{"formula": "reaction 2 NH2* → NH3* + NH* on Mo/N-terminated β-Mo2N(001)", "xc": "r²SCAN+rVV10//rev-vdW-DF2", "remark": "the same calculation in rev-vdW-DF2 missed its lab check; the barrier may be too low, as DFT didn't follow the whole path", "activation barrier from the separately adsorbed reactants [eV]": 0.73}
{"formula": "In2O3:Si (Ia-3, 6.25% of In sites, [Si] = 1.9×10²¹ cm⁻³)", "case": "r2SCAN cell dimensions of the dopant-free crystal, periodic neutral dopants on 6-coordinate sites with O ligands, local point group -3, spin-orbit effects excluded", "xc": "DFT-r2SCAN", "remark": "the same calculation in HSE06 missed its lab check; another form is close in energy, and other methods may prefer it", "calculated change in the band gap (undoped host with as many electrons in jellium) [eV]": -0.041, "rise of the absorption edge (undoped host with as many electrons in jellium) [eV]": 1.685, "optical effective mass (undoped host with as many electrons in jellium) [m_e]": 0.462, "unscreened plasma energy (undoped host with as many electrons in jellium) [eV]": 2.39}
{"formula": "hydrogen-passivated (2×1) reconstruction of the silicon (001) surface, outside the reaction site", "case": "reaction SiH2Cl2(g) → SiH2Cl* + Cl* (dissociative adsorption; SiH2Cl goes to the Si atom and Cl to the Ga atom) at the two atoms of one dimer (bare Si and bare Ga), periodic surface cell, 2.36 nm²", "xc": "r²SCAN+rVV10", "length of the new Si-Si bond in the product [Å]": 2.34, "length of the new Cl-Ga bond in the product [Å]": 2.19}
{"formula": "N on Te's site in free-standing monolayer 2H-MoTe2", "xc": "DFT-HSE06", "remark": "such values missed their lab check", "transition level above valence band (+1/0) [eV]": -0.04, "transition level below conduction band (+1/0) [eV]": 1.61, "transition level relative to the vacuum level (+1/0) [eV]": -5.25, "transition level above valence band (0/-1) [eV]": 0.75, "transition level below conduction band (0/-1) [eV]": 0.82, "transition level relative to the vacuum level (0/-1) [eV]": -4.47}